First-principles data

C16H15 in P-1 by r2SCAN+D4 (remark: doubtful: the cell isn't fully relaxed) → effective mass of electrons 1.93 mₑ
Te2SeSO8 in Cm, -1.6% uniaxial strain along [100] by PBEsol → effective mass of electrons 0.50 mₑ
ScGa3C3 in P6_3/mmc by SCAN+rVV10 → effective mass of electrons 0.48 mₑ
C2N4O4S3 in C2/c, pressurized to 1.5 GPa by SCAN+rVV10 → effective mass of electrons 2.96 mₑ
CB4Cl6O in R3m by LDA (remark: doubtful) → effective mass of electrons 1.90 mₑ
C5FeS5 in C2/c by r2SCAN → effective mass of electrons 3.14 mₑ
MgBePbGeAs4 in C2 by r2SCAN (remark: doubtful) → effective mass of electrons 0.18 mₑ
Pb3P2O8 in C2/m by rev-vdW-DF2 (remark: doubtful: it relaxed to a cell whose proportions differ from the given one's by over 8%) → effective mass of electrons 0.57 mₑ